DFT results

Within ωB97X-D3(BJ), the transition state for gas-phase ligand exchange between WBr5 and Si2H6 to give WHBr4 and SiH3SiH2Br (doublet pathway) is found to have a W-Br distance (breaking bond) of 2.65 Å, a Mayer bond order of the breaking W–Br bond of 0.55, a Si-H distance (breaking bond) of 1.77 Å, a Mayer bond order of the breaking Si–H bond of 0.30, a forming W–H bond length of 1.74 Å and a Mayer's bond order for the nascent tungsten-hydrogen bond of 0.57. Within PBE0-D3(BJ), gaseous WBr4 is found to have a bond length between the central W atom and the ligand Br atom of 2.378 Å, an IAO charge on the central W of 0.96 e and a q_Bader of the central W of 1.73 e. gaseous WBr was studied in PBE0-D3(BJ), where its W-L bond length (L bound through Br) equals 2.409 Å, its intrinsic atomic orbital charge on the central W equals 0.39 e and its net Bader charge on the W center equals 0.54 e.